When a Sb substitutional on Al (Sb$_{\mathrm{Al}}$) (next to 3 C) in Al$_{8}$C$_{3}$N$_{4}$ (space group R$\bar{3}$m) (1 in every 24 substituted) is calculated with HISS, the electronic density of states near the Fermi level (within about 0.4 eV) is 0.086 states/eV per atom.
When IrCaO$_{4}$ (space group P2$_{1}$/c) is calculated with PBEsol, the electronic density of states near the Fermi level (within about 0.4 eV) is 0.665 states/eV per atom, the spin polarisation near the Fermi level is 10.04 %, the G$_{VRH}$ is 63.01 GPa, the modulus of elasticity (Hill average) is 163.2 GPa, the maximum local spin moment is 0.279 μ_B and the Poisson's ratio (Voigt–Reuss–Hill average) is 0.295.
When a Mn substitutional on Cr (Mn$_{\mathrm{Cr}}$) in PdPt$_{2}$Cr (space group P4/mmm) (1 in every 8 substituted) is calculated with r²SCAN, the electronic density of states near the Fermi level (within about 0.4 eV) is 1.121 states/eV per atom, the spin polarisation near the Fermi level is 40.26 % and the maximum local spin moment is 4.202 μ_B.
When Al$_{5}$Cu$_{4}$Ru (space group Cm) is calculated with OFR2, the electronic density of states near the Fermi level (within about 0.4 eV) is 0.325 states/eV per atom.
We ran MN15-L on WTaS$_{2}$Se$_{2}$ (space group R3m) and found that its electronic density of states near the Fermi level (within about 0.4 eV) is 0.344 states/eV per atom.
We ran HSE06 on Ru$_{6}$MoV (space group Amm2) and found that its electronic density of states near the Fermi level (within about 0.4 eV) is 0.923 states/eV per atom.
When a neutral C vacancy (site 1 of 2) in Zr5C4N (space group C2/m) (30-atom cell) is calculated with LDA, the electronic density of states near the Fermi level (within about 0.4 eV) is 0.239 states/eV per atom.
We ran BLYP on a Zn substitutional on W (Zn$_{\mathrm{W}}$) (8-fold site) in W$_{2}$As$_{3}$ (space group C2/m) (1 in every 12 substituted) and found that its electronic density of states near the Fermi level (within about 0.4 eV) is 0.416 states/eV per atom.
We ran SOGGA on neutral O in an interstitial position (O$_{\mathrm{i}}$) in AlCuAg$_{2}$Se$_{4}$ (space group I$\bar{4}$) (supercell of 32 atoms) and found that its electronic density of states near the Fermi level (within about 0.4 eV) is 0.615 states/eV per atom.
We ran HSE06 on a Cd substitutional on Tl (Cd$_{\mathrm{Tl}}$) (10-fold site) in Tl$_{3}$Sr$_{5}$ (space group Fmmm) (1 in every 12 substituted) and found that its electronic density of states near the Fermi level (within about 0.4 eV) is 0.864 states/eV per atom.
When a neutral Ni-site vacancy (V$_{\mathrm{Ni}}$) in NiLa$_{2}$N$_{2}$ (space group I4/mmm) (supercell of 25 atoms) is calculated with HSE06, the electronic density of states near the Fermi level (within about 0.4 eV) is 0.138 states/eV per atom.
When a Sb substitutional on Si (Sb$_{\mathrm{Si}}$) in Co$_{3}$Si$_{2}$ (space group P$\bar{3}$m1) (1 in every 12 substituted) is calculated with HSE06, the electronic density of states near the Fermi level (within about 0.4 eV) is 0.207 states/eV per atom.
We ran LDA on a Cd substitutional on Hg (Cd$_{\mathrm{Hg}}$) in HgNaRb$_{2}$F$_{6}$ (space group Fm$\bar{3}$m) (1 in every 4 substituted) (remark: doubtful: the cells may differ in a second way, such as a distortion that only some of them made, so their differences needn't come from the stated change) and found that its electronic density of states near the Fermi level (within about 0.4 eV) is 0.492 states/eV per atom.
We ran HSE06 on a Li substitutional on Al (Li$_{\mathrm{Al}}$) in AlCo$_{2}$Si$_{2}$ (space group P$\bar{3}$m1) (16.7% Li substitution) and found that its electronic density of states near the Fermi level (within about 0.4 eV) is 0.281 states/eV per atom.
When Ni$_{4}$Pt$_{3}$CoFe (space group Cm) is calculated with HSE12, the electronic density of states near the Fermi level (within about 0.4 eV) is 0.267 states/eV per atom, the spin polarisation near the Fermi level is -22.83 %, the maximum local spin moment is 3.733 μ_B and the formation energy referenced to the C2/m phases of Co$_{2}$Pt$_{3}$Ni$_{4}$ and Fe$_{2}$Pt$_{3}$Ni$_{4}$ is -9.579 meV/atom.
We ran PBEsol on a K substitutional on W (K$_{\mathrm{W}}$) in AlWO$_{4}$ (space group Cmmm) (1 in every 4 substituted) and found that its electronic density of states near the Fermi level (within about 0.4 eV) is 0.057 states/eV per atom.